Calculated properties

Y2GeSb in Cmcm by PET-OMAD-S (machine-learned potential) => wavenumber of the lowest-lying optical phonon at the Brillouin zone centre (negative if imaginary) 46.02 cm⁻¹